Task: estimate the r2SCAN+rVV10 result for a short-circuited Mo(110)/wurtzite Al0.67Sc0.33N(0001)/Mo(110) capacitor (8 cation planes thick, ordered alloy with zigzag chains of the rarer cation, bcc Mo strained to fit the film, single domain, with In in place of all the outermost cations at its top interface, polarized away from the top interface, planes counted from the interface that the polarization points away from) (remark: not checked against measurements; an interface reacted).
Answer: average cation charge from Bader analysis in cation layer 7 2.23 e and average cation charge from Bader analysis in cation layer 8 2.05 e

Task: estimate the r2SCAN+rVV10 result for a shorted capacitor of tetragonal (P4mm) KNbO3 (001) between SrO-ended SrNbO3(001) electrodes (17 cation planes thick, ending in NbO2, cubic perovskite SrNbO3 strained to fit the film, started as one domain, polarity named as it started, planes counted from the interface that the polarization points away from) (remark: not checked against measurements; the film split into two opposed domains, so its polarization and field are only means).
Answer: average cation charge from Bader analysis in cation layer 7 2.83 e, average cation charge from Bader analysis in cation layer 8 0.83 e, average cation charge from Bader analysis in cation layer 9 2.81 e, average cation charge from Bader analysis in cation layer 10 0.83 e, average cation charge from Bader analysis in cation layer 11 2.80 e and average cation charge from Bader analysis in cation layer 12 0.83 e

Task: estimate the r2SCAN+rVV10 result for a short-circuited asymmetric capacitor of tetragonal PbTiO3 (001) (P4mm) on SrRuO3(001) with SrO termination, topped by Al(001) (17 cation planes thick, ending in TiO2, cubic perovskite SrRuO3 and fcc Al strained to fit the film, abrupt single-domain model, polarized away from the top interface, reached by spontaneous reversal from the opposite polarity, planes counted from the interface that the polarization points away from) (remark: not checked against measurements; an electrode reconstructed).
Answer: average cation charge from Bader analysis in cation layer 7 2.28 e, average cation charge from Bader analysis in cation layer 8 1.42 e, average cation charge from Bader analysis in cation layer 9 2.28 e, average cation charge from Bader analysis in cation layer 10 1.43 e, average cation charge from Bader analysis in cation layer 11 2.28 e and average cation charge from Bader analysis in cation layer 12 1.43 e

Task: estimate the r2SCAN+rVV10 result for a ferroelectric Pca2_1 ZrO2(001) film sandwiched between Mo(110) electrodes under short-circuit conditions (8 cation planes thick, bcc Mo strained to fit the film, abrupt single-domain model, polarization counted from cubic fluorite, with 1/2 O removed and 1/2 F added for each outermost cation at its top interface, polarized toward the top interface, planes counted from the interface that the polarization points away from) (remark: not checked against measurements).
Answer: average cation charge from Bader analysis in cation layer 7 2.68 e and average cation charge from Bader analysis in cation layer 8 2.22 e

Q: What does r2SCAN+rVV10 give for a shorted capacitor of polar (Pca21) ZrO2 (001) between Ti-ended TiN(111) electrodes (8 cation planes thick, rock-salt TiN strained to fit the film, abrupt single-domain model, polarization counted from cubic fluorite, with 1/2 O removed for each outermost cation at its top interface, polarized away from the top interface, planes counted from the interface that the polarization points away from) (remark: not checked against measurements)?
A: The average cation charge from Bader analysis in cation layer 7 is 2.62 e and the average cation charge from Bader analysis in cation layer 8 is 1.82 e.

Task: estimate the r2SCAN+rVV10 result for a ferroelectric Pca2_1 ZrO2(001) film sandwiched between Pt(110) electrodes under short-circuit conditions (8 cation planes thick, fcc Pt strained to fit the film, abrupt single-domain model, polarization counted from cubic fluorite, polarized from bottom to top, with one O moved from the film's outermost layer into the electrode at the top interface, one per 80 Å², neutral cell, planes counted from the interface that the polarization points away from) (remark: not checked against measurements; the electrode is strained by up to 5.3%; an electrode reconstructed; the defect may be spread over several sites).
Answer: average cation charge from Bader analysis in cation layer 7 2.67 e and average cation charge from Bader analysis in cation layer 8 2.48 e

Q: What does r2SCAN+rVV10 give for an orthorhombic (Pca2_1) HfO2(001) ferroelectric capacitor with Ti-terminated TiN(111) electrodes at zero bias (8 cation planes thick, rock-salt TiN strained to fit the film, abrupt single-domain model, polarization counted from cubic fluorite, with 1/2 O added for each outermost cation at its top interface, polarized toward the top interface, planes counted from the interface that the polarization points away from) (remark: not checked against measurements)?
A: The average cation charge from Bader analysis in cation layer 7 is 2.58 e and the average cation charge from Bader analysis in cation layer 8 is 2.11 e.

Q: What does r2SCAN+rVV10 give for a ferroelectric Pca2_1 HfO2(001) film sandwiched between Ru(0001) electrodes under short-circuit conditions (8 cation planes thick, hcp Ru strained to fit the film, abrupt single-domain model, polarization counted from cubic fluorite, polarized from bottom to top, with one O moved from the film's outermost layer into the electrode at the bottom interface, one per 79 Å², neutral cell, planes counted from the interface that the polarization points away from) (remark: not checked against measurements; the electrode is strained by up to 6.4%; the moved atom left the layer that it was put in)?
A: The average cation charge from Bader analysis in cation layer 7 is 2.65 e and the average cation charge from Bader analysis in cation layer 8 is 2.41 e.